{"compound": "orthorhombic Ti₂NbSb (titanium niobium antimonide)", "space_group": "Ama2", "method": "GGA-PBEsol", "formation energy from the elements [eV/atom]": -0.40}
{"compound": "tetragonal CsBe₄As₃ (cesium beryllium arsenide)", "space_group": "P4/mmm", "system": "under uniaxial strain of -3% in the [001] direction", "method": "PBEsol+D3", "volume [Å3/atom]": 17.6}
{"compound": "Ta7W", "space_group": "C2/m", "system": "+2.25% shear strain between [010] and [001]", "method": "r²SCAN", "mean nearest-neighbor separation [Å]": 2.793, "shortest W–X distance (X in the first shell) [Å]": 2.785, "maximum first-shell W–neighbour separation r_max [Å]": 2.860}
{"compound": "monoclinic GaAlAsSb", "space_group": "P2/m", "method": "GGA-PBEsol", "softest optical mode frequency at q = 0 (negative if unstable) [cm⁻¹]": 27.53}
{"compound": "Co4Ni5", "space_group": "I4/mmm", "method": "EAM (force field)", "remark": "without LO-TO splitting", "maximum zone-center phonon frequency (no LO-TO splitting) [cm⁻¹]": 274}
{"compound": "Sc2InO", "space_group": "R-3m", "method": "GAM", "DOS within ~0.2 eV of E_F [states/eV per atom]": 0.366, "average Fermi velocity [10⁵ m/s]": 4.236}
{"compound": "tetragonal ScPb₂VO₆ (scandium lead vanadium oxide)", "space_group": "P4/mmm", "method": "PET-OMat-S (machine-learned potential)", "compression modulus [GPa]": 144}
{"compound": "tetragonal Fe₂ZrGe₂ (iron zirconium germanide)", "space_group": "I4/mmm", "method": "r²SCAN", "magnetization M [μB per atom]": 0.96}
{"compound": "hexagonal Mo₂GaSi (molybdenum gallium silicide)", "space_group": "P6₃/mmc", "method": "PET-OMAD-S (machine-learned potential)", "formation energy from the elements [eV/atom]": 0.06}
{"compound": "monoclinic Ag₂CuAu₉ intermetallic", "space_group": "C2/m", "method": "mBEEF", "remark": "doubtful: it includes the strain energy of another functional's geometry", "formation energy from the elements [eV/atom]": -0.05}
{"compound": "rhombohedral HgZn₄Se₄Te", "space_group": "R3m", "method": "Stillinger-Weber (force field)", "C44 [GPa]": 21.15, "Poisson's ratio (Voigt–Reuss–Hill average)": 0.333, "v_L (polycrystal) [km/s]": 4.073, "polycrystalline transverse sound velocity [km/s]": 2.040, "Debye temperature from elastic constants [K]": 234.0}
{"compound": "rhombohedral Cs₃In₃P₂ (cesium indium phosphide)", "space_group": "R-3m", "method": "GGA-PBEsol", "volume [Å3/atom]": 31.9}
{"compound": "trigonal In₃Au₂Co₂Sb₃ (indium gold cobalt antimonide)", "space_group": "P3m1", "method": "PET-OMat-S (machine-learned potential)", "volume [Å3/atom]": 21.7}
{"compound": "orthorhombic NiAl₂Cu₃ intermetallic", "space_group": "Pmmm", "method": "HSE", "formation energy from the elements [eV/atom]": -0.34}
{"compound": "Ba2MnS3", "space_group": "Pnma", "system": "on the lattice of Ba2ZnS3", "method": "r2SCAN+rVV10", "magnetization M [μB per atom]": 0.83}
{"compound": "tetragonal Re₂AlGaSi₂ (rhenium aluminum gallium silicide)", "space_group": "P4mm", "method": "HSEsol", "theoretical bandgap energy [eV]": 0.93}
{"compound": "triclinic Cu₂Sc₂Se₂TeS", "space_group": "P1", "system": "at the lattice parameters of Cu₂Al₂Se₂TeS", "method": "r²SCAN", "hole eff. mass (directional harmonic avg.) [mₑ]": 1.055}
{"compound": "monoclinic Cu₂HgZrS₂Te₂", "space_group": "C2", "method": "GGA-PBEsol", "remark": "doubtful: the gap is so narrow that the bands may be inverted", "effective mass of electrons [mₑ]": 0.32}
{"compound": "tetragonal CuGeP₂", "space_group": "I-42d", "method": "r²SCAN", "volume [Å3/atom]": 18.6}
{"compound": "orthorhombic Zr₂CrHf₂Mn intermetallic", "space_group": "Cmcm", "system": "at the lattice parameters of Zr₂CrTi₂Mn", "method": "HSE", "remark": "doubtful: it relaxed to a cell whose proportions differ from the given one's by over 8%", "DOS within ~0.4 eV of E_F [states/eV per atom]": 0.595}
{"compound": "trigonal BaSrHg₂Sb₂ (barium strontium mercury antimonide)", "space_group": "P-3m1", "method": "HSE", "DOS within ~0.2 eV of E_F [states/eV per atom]": 0.273}
{"compound": "Bi2Si3Se9", "space_group": "P63/m", "method": "HSE12", "theoretical minimum vertical band gap [eV]": 2.475}
{"compound": "Ti2CdBr4", "space_group": "C2/m", "method": "r2SCAN+rVV10", "density [g/cc]": 4.517, "mean nearest-neighbor separation [Å]": 2.710, "length of lattice vector a [Å]": 18.65, "b-axis length [Å]": 3.380, "unit-cell parameter c [Å]": 6.157, "interaxial angle β in the conventional cell [°]": 90.85}
{"compound": "tetragonal ZnMnSi (zinc manganese silicide)", "space_group": "P4/nmm", "method": "PBEsol+SOC", "remark": "not the ground state", "magnetization M [μB per atom]": 0.58}